We ran r²SCAN+rVV10 on the reaction Al-O + H2 → Al-H + H-O of one molecule with one Al-O bond in amorphous Zr2Al2O7 (at one 2.08 Å bond picked as typical, with the attacked Al bonded to 5 O, and the leaving O to 2 Al and 2 Zr at angles of 91°, 94° and 109° to the bond, before the molecule comes) (remark: a learned potential made the glass) and found that its q_Bader(attacked Al) is 2.49 e and its net Bader charge on the departing O is -1.51 e.